DFT results

Within DFT-r2SCAN, a single Co ↔ V site swap in V₄Co₂N (Fd3̄m, no. 227) (charge: 0) is found to have a defect formation energy E_form of a closely spaced antisite pair of 1.30 eV.

An O substitutional on F in BaTaF₇ (Pa3̄, no. 205) (on the 24d position, fractional coordinates 0.1, 0.13, 0.77) was studied in r2SCAN with HSE06 band edges, where its zero-phonon transition energy for electron capture by the q = 0 defect equals 4.19 eV, its Franck–Condon shift for electron capture at charge 0 equals 2.22 eV, its mean phonon energy ħω for electron capture at q = 0 equals 47 meV, its lower limit of the Huang-Rhys parameter for electron capture at q = 0 equals 47.0, its classical barrier for electron capture by multiphonon emission at a center of charge 0 equals 0.44 eV and its emission maximum assuming radiative electron capture by a center of charge 0 equals 1.98 eV.

The (110) facet of δ-Ni₅Ga₃ (outermost layer Ni, subsurface Ga) was studied in DFT-r2SCAN, where its work function Φ equals 4.5 eV.

Within r2SCAN with HSE06 band edges, the Ga vacancy in CaGa₂S₄ (Fddd, no. 70) (Wyck. 32h, x/a = 0.09, y/b = 0.3, z/c = 0.25) (remark: further charges may be stable) is found to have a zero-phonon transition energy for electron capture by the q = +1 defect of 2.05 eV, a Franck–Condon shift for electron capture at charge +1 of 1.32 eV, a mean phonon energy ħω for electron capture at q = +1 of 25 meV, a lower limit of the Huang-Rhys parameter for electron capture at q = +1 of 52.0, a classical barrier for electron capture by multiphonon emission at a center of charge +1 of 0.10 eV and an emission maximum assuming radiative electron capture by a center of charge +1 of 0.73 eV.